Computed values

[r2SCAN+rVV10] lone Mn atom adsorbed on Cu(100) with both in-plane lattice constants expanded by 1.5% (remark: this method missed its lab check on metal adatoms): ΔE_ads from the free atom (negative = exothermic) = -2.840 eV
[HSE06 on r2SCAN geometries] SiC in P63mc, Ni on Si's site at the C core of the basal 90° Shockley partial, 4H polytype, Burgers vector 1/3⟨1-100⟩, line along ⟨11-20⟩, glide plane (0001), core structure: glide set, with the single-period reconstruction, one defect per 12.3 Å of line (remark: not checked against measurements): most stable charge state at the dislocation core with the Fermi level at mid-gap = 0.00 e, stable q (bulk site, EF − EV = Eg/2) = -1 e, charge transition level ε(+1/0) at the dislocation core, relative to the bulk VBM = 0.54 eV, charge transition level ε(0/-1) at the dislocation core, relative to the bulk VBM = 1.69 eV, charge transition level ε(-1/-2) at the dislocation core, relative to the bulk VBM = 2.23 eV, charge transition level ε(+1/0) in the bulk, relative to the VBM = 0.40 eV
[DD-PBE0 on HSE06 geometries] wurtzite AlN in P6₃mc, Mn_Al, charge 0, spin 2, about C3v symmetry, nucleus: Al with 4 N at 1.89 to 1.92 Å, 4.93 Å from the atom with the most spin: ²⁷Al nuclear quadrupole coupling constant (NQCC) = 2.79 MHz, local spin population from Voronoi analysis = 0.000 electrons
[GGA-PBEsol] amorphous InGaZnO₄ surface model (OH coverage = 6.9 nm⁻²), band of the bend of OH bonded to two Zn (mixed with the Mo-O stretch of O bonded to Ga and Mo; one mode per cell) at the reacting site before the step O-H* + O-MoO2Cl* → (O)2MoO2* + HCl (earlier: MoO2Cl2 binds at O-H and loses Cl as HCl), A_cell = 1.2 nm² (remark: not checked against measurements; one small patch, and a learned potential made the glass): infrared band strength per cell for out-of-plane polarisation = 0.7 km/mol
[r²SCAN] cubic AlOs in Pm3̄m, Li diffusion via vacancies, on the Al sublattice, in a pair with one Al vacancy (remark: this method missed its lab check; a lower, disordered structure isn't counted; a lower path may be missing): Q at fixed vacancy concentration = 3.11 eV
[HSE] monoclinic HfO2 in P21/c, Mg on Hf's site next to Si on Hf's site, charge -1, spin 1/2, about C1 symmetry, nucleus: O with 1 Si at 1.72 Å and 1 Hf at 2.20 Å, with the most spin (remark: this charge is never the stable one): isotropic ¹⁷O hyperfine constant A_iso = -68.8 MHz, axial component of the ¹⁷O hyperfine tensor, (A∥ − A_iso)/2 = -87.7 MHz, CQ(¹⁷O) = 8.28 MHz, quadrupolar asymmetry parameter ηQ = 0.71, local spin population from Voronoi analysis = 0.534 electrons, local s-channel spin population (PAW-sphere projection) = 0.012 electrons
[r²SCAN] amorphous In-Ga-Zn-O (In:Ga:Zn = 1:2:1), Zn atom (with a share of the trapped electrons; neighbours O at 1.92, 2.07 and 2.34 Å; nearest metal In at 2.53 Å; 4.04 Å from the defect) at interstitial H (charge -1; as a hydroxyl; nearest metals Zn at 2.3 Å, Zn at 2.4 Å, Ga at 2.6 Å, Zn at 2.8 Å and Ga at 3.1 Å) (remark: a learned potential made the glass; metals trap two of the electrons, and in HSE06 such forms are almost never as stable as charge +1): s-electron gain inside the atomic sphere vs. the same atom with no defect = 0.09
[PW6B95-D3(BJ)//ωB97X-D3(BJ)] gas-phase reaction Mo(MeCp)(CO)(NO) + Si(OH)(CH3)(OSiH3)2 → MoH(OSi(CH3)(OSiH3)2)(MeCp)(CO)(NO), second reactant: a molecular model of a silanol beside a methyl; surface modeled: a low-k organosilicate (remark: not checked against measurements): ΔH‡(298 K) relative to separated reactants on the singlet surface = -41.3 kJ/mol
[r2SCAN+rVV10] α-cristobalite SiO₂(101) surface with 4.9 single silanol groups per nm², band of the O-H stretch of hydrogen-bonded OH bonded to Si (2 modes per cell) at the reacting site before the step Hf-O-H* + GaMe3 → Hf-O-GaMe2* + CH4 (earlier: HfCl4 binds at O-H and loses Cl as HCl, then H2O replaces the grafted group's Cl with OH, releasing HCl (three times)), A_cell = 1.6 nm² (remark: such values missed their lab check in r2SCAN+rVV10): ω_harm (intensity-weighted mean) = 3338 cm⁻¹, harmonic frequency with H replaced by D = 2438 cm⁻¹
[BEEF-vdW on rev-vdW-DF2 geometries] clean gold (111) surface, ordered monolayer of the amine C6H7N (R-NH2 → RNH2*, R = phenyl), areal density 3.92 nm⁻², 2-molecule supercell (remark: not checked against measurements; without the herringbone reconstruction; not every molecule is bonded to the surface): ΔE_rxn per molecule (vs uncoated surface + gas, negative if favourable) = -0.55 eV
[RPBE] hexagonal Co in P6₃/mmc, He diffusing interstitially, FM state, at the energy maximum along the 3D migration path, He 3-fold coordinated to Co: d_min(He-Co) = 1.72 Å, d(He–nearest ideal Co site) = 1.46 Å, He jump distance = 1.47 Å
[r²SCAN] amorphous In-Ga-Zn-O (In:Ga:Zn = 10:1:1), O atom (bonded to 3 In; 2.68 Å from the defect) at an O vacancy holding one H (charge -1; as H on metal; the missing O was bonded to 3 In and 1 Zn; nearest metals In at 2.1 Å, In at 2.1 Å, Zn at 2.2 Å, In at 2.6 Å and Zn at 3.7 Å) (remark: not checked against measurements; a learned potential made the glass; it may ionize in a larger cell; metals trap two of the electrons, and in HSE06 such forms are almost never as stable as charge +1; without the cell's charged background, about 0.2 eV higher per unit of positive charge; with the core hole its sign may differ): initial-state ΔBE(O 1s) vs. the O mean in the defect-free film = -0.23 eV, initial-state contribution to the O 1s binding energy shift, referenced to the same atom with no defect present = 0.04 eV
[r²SCAN] hexagonal WC in P6̄m2, He diffusing interstitially (remark: not checked against measurements): migration energy for three-dimensional diffusion excluding zero-point energy = 2.06 eV, ZPE-corrected migration barrier for 3D diffusion = 2.04 eV
[detailed balance with unit sticking on RPBE//rev-vdW-DF2] CH3CCH adsorbed on Al/Ru-terminated RuAl(110) (remark: the same calculation in rev-vdW-DF2 missed its lab check on binding energies): log10(k_des/s⁻¹) at 200 °C = -4.2, log10(k_des/s⁻¹) at 300 °C = -0.4, log10(k_des/s⁻¹) at 400 °C = 2.2
[r2SCAN ΔSCF on r2SCAN+rVV10 geometries] bare β-Si3N4(0001), Sn atom (bonded to 4 N, and to N of the surface) of intact adsorbed Sn(NMe2)4, coverage 0.67 per nm² (remark: not checked against measurements; the surface is metastable, as it has a lower form; less sure, as electrons probably drifted into a level that the hole pulls down): Sn 3d5/2 core-level shift vs. Sn bonded to 4 N in gas-phase tetrakis(dimethylamido)tin = 1.22 eV, final-state (screening) part of the Sn 3d5/2 shift (relative to Sn bonded to 4 N in gaseous Sn(NMe2)4) = -1.21 eV
[r2SCAN+rVV10] strontium and tungsten co-doped tetragonal-phase HfO₂ (P42/nmc), at 6.25% and 6.25% of cation sites, respectively, fully relaxed Hf₂₈Sr₂W₂O₆₄ supercell, one special quasi-random structure (remark: not checked against measurements; the tetragonal cell is distorted, and is tetragonal only on average): orientationally averaged ε∞ = 4.77
[r2SCAN on HSE06 geometries] monoclinic ZrO₂ in P2₁/c, Cl_O-Vac_O associate, charge 0, spin 1/2, on the O site with 3 Zr at a mean 2.09 Å and the O site with 3 Zr at a mean 2.09 Å, about C1 symmetry, nucleus: Zr with 5 O at 2.11 to 2.34 Å and 1 Cl at 2.42 Å, with the most spin (remark: not checked against measurements): ⁹¹Zr quadrupole coupling constant CQ = -39.6 MHz
[HSE] an O vacancy near the interface of Al2O3 on In-terminated InP(001), 5.8 Å into the amorphous Al2O3 from interface 1, the upper cation-terminated (001) face of InP against Al2O3, at a site bonded to 3 Al (remark: one site in one model; shallow levels aren't counted; a nearby site is lower; a lower state of another sort isn't counted; a lower structure may be missing): stable charge state q for EF anywhere in the InP band gap = 2 e
[HSE06 on r2SCAN geometries] amorphous In-Ga oxide (In:Ga = 1:5), O atom (bonded to 3 Ga; 3.31 Å from the defect) at interstitial H (charge +1; as a hydroxyl; nearest metals Ga at 2.3 Å, Ga at 2.6 Å, Ga at 2.8 Å, Ga at 2.8 Å and Ga at 2.8 Å) (remark: such values missed their lab check; a learned potential made the glass): ¹⁷O quadrupole coupling constant (C_Q) = 6.55 MHz
[PBEsol with a finer k-mesh on r2SCAN+rVV10 geometries] shorted metal-ferroelectric-metal structure of Pca2_1 Hf₀.₅Zr₀.₅O₂(111) with Ru(0001) as top and bottom electrodes, 6 cation planes thick, ordered alloy, hcp Ru strained to fit the film, abrupt single-domain model, polarization counted from cubic fluorite, with Ge in place of all the outermost cations at its top interface (remark: not checked against measurements): net energy change on reversing the polarization from down to up = -0.39 J m⁻²
[r2SCAN with half a core hole] amorphous In-Ga-Zn-O (In:Ga:Zn = 2:1:3), O atom (neighbours Zn at 1.99 Å (which has 4 O), In at 2.15 Å (6 O), In at 2.19 Å (5 O), Zn at 2.23 Å (5 O)), melt-quench model no. 5, without defects, 1 eV smearing, energy calibration from the experimental ZnO peak position (remark: not checked against measurements; a learned potential made the glass): peak absorption cross section at the oxygen K edge (1st peak out of 3) = 0.86 Mb, absolute height of the 2nd of 3 peaks in the oxygen K-edge absorption spectrum = 1.17 Mb, O K-edge NEXAFS cross section at the 3rd of 3 maxima = 1.05 Mb
[HSE] wurtzite ZnO in P63mc, Ta on Zn's site, in its lowest form at each charge (remark: not checked against measurements): relaxation volume at charge +3, Fermi level at the top of the valence band = 19.3 Å³, V_rel (q = +3, EF = CBM) = 27.0 Å³, dΔE_f/dε for (001) in-plane biaxial strain (positive in tension), q = +3, εF = 0 at the VBM = -277 meV/%, slope of defect formation energy vs. tensile strain, uniaxial stress along [100], charge +3, Fermi level at the valence band edge = -78 meV/%
[ωB97M-V/SMD//B3LYP-D4] Si(OH)₂O(SiH₂O) ring + H₂F₃⁻ reaction (aqueous, Si-O cleavage at Si(OH)₂-O, strained SiO₂ cluster model), 1 M etchant, 3 more waters treated explicitly, associative channel (remark: this method missed its lab check; the change with temperature is unreliable): Gibbs free energy barrier at 80 °C (largest rise from the reactants or any preceding minimum) = 34.6 kJ/mol, base-10 logarithm of the per-bond Eyring rate in s⁻¹ at 80 °C and an etchant concentration of 1 mol L⁻¹ = 7.8
[RPBE] single Sb adatom on clean NiSi(010) (Pnma setting with b as the shortest axis) (remark: the same calculation in r2SCAN+rVV10 missed its lab check on barriers; probably depends on the cell's size; the thin slab distorts; the surface is metastable, as it has a lower form): Ed (hopping, easiest direction) = 0.459 eV, activation energy for adatom hopping in the second easiest direction = 0.677 eV
[r2SCAN+rVV10//rev-vdW-DF2] loss of one H atom from adsorbed CH₃CH₂OH to the Ru(0001) surface, leaving CH₃CH₂O* and H*, at a CH₂CHCH₂ precoverage of 2.9 per nm², lateral cell area: 1.02 nm² (remark: the same calculation in rev-vdW-DF2 missed its lab check on clean surfaces' barriers; any barrier to entering the layer is left out): apparent activation barrier, referenced to the gas-phase reactant = -0.23 eV
[detailed balance with unit sticking on optB88-vdW//rev-vdW-DF2] CO on Si-terminated ZrSi₂(021) (cell axes c < a < b) (remark: the same calculation in rev-vdW-DF2 missed its lab check on binding energies): log10(k_des/s⁻¹) at 200 °C = 4.4, log10(k_des/s⁻¹) at 300 °C = 6.3, log10(k_des/s⁻¹) at 400 °C = 7.7
[PBEsol on rescaled r2SCAN geometries] tetragonal TaAs in I4₁md, free-standing (001) slab, 1.17 nm thick,, 8 atomic layers thick, inequivalent surfaces, Ta-terminated top covered by an ordered oxygen overlayer at 8.4 atoms nm⁻², T = 300 K, current ∥ the more conductive in-plane ⟨100⟩ axis (remark: not checked against measurements): ballistic conductance per unit width at E − EF = -0.2 eV = 6.87 G₀/nm, ballistic conductance per unit width at E − EF = -0.1 eV = 5.90 G₀/nm, ballistic conductance per unit width at E − EF = +0.1 eV = 4.03 G₀/nm, ballistic conductance per unit width at E − EF = +0.2 eV = 3.93 G₀/nm
[r2SCAN+rVV10] amorphous TiSi2O6, one NH3 molecule, at one cell's bottleneck, in a ring of 3 Ti, 6 Si and 9 O atoms, centred 2.25 Å from the nearest atom of the undisturbed glass, closest contact H to O 1.79 Å (remark: a learned potential made the glass; bonds of the glass change; counted from a lower form of the glass; a lower path may be missing): diffusion jump length λ = 2.2 Å, largest shift in position of a glass atom from before to after the hop = 0.7 Å, single-jump Ea from the less stable side (coarser settings) = 0.66 eV, ETS − E(deeper site) for that single hop at coarser settings = 0.85 eV
[r²SCAN] cubic Al₂MgO₄ in Fd3̄m, spinel, [100] tension, all other stress components relaxed: minimum eigenvalue of the acoustic tensor at 12.5% tensile strain = 29.4 GPa, minimum eigenvalue of the acoustic tensor at 15% tensile strain = 25.0 GPa
[r2SCAN+rVV10 on rev-vdW-DF2 geometries] clean aluminum (111) surface, ordered monolayer of the alkyne C20H38 (R-C≡CH → RCC* + ½ H2, R = octadecyl) (remark: this kind of calculation missed its lab check): surface coverage that minimizes the energy per molecule (out of 3.63, 4.15 and 4.84) = 4.15 molecules/nm²
[r2SCAN ΔSCF on r2SCAN+rVV10 geometries] clean Ge(100)-p(2×2) with buckled dimers, F atom (in F4W; bonded to W; F-W 1.84 Å; one of 2 alike) of the adsorbed product of the step WF5* → WF4* + F* (earlier: WF6 dissociates at its bond to F), surface coverage 0.78 nm⁻² (remark: its lab check passed, but had no case like this; the product may have lower forms; less sure, as electrons probably drifted into a level that the hole pulls down): BE(F 1s) relative to E_vac of the surface prior to adsorption (single-line experimental calibration) = 689.51 eV
[HSE] sphalerite ZnTe, Ni_Zn, M_tot = 2 μ_B at q = 0, M_tot = 1 μ_B at q = -1 (remark: such values missed their lab check): relaxation energy in charge state 0, from the equilibrium geometry of charge state -1 = 0.16 eV, S (q = 0, from the q = -1 geometry) = 13, effective phonon energy ħΩ in charge state 0, along the 0/-1 configuration coordinate = 11 meV, relaxation energy in charge state -1, from the equilibrium geometry of charge state 0 = 0.16 eV, S (q = -1, from the q = 0 geometry) = 12, effective phonon energy ħΩ in charge state -1, along the 0/-1 configuration coordinate = 11 meV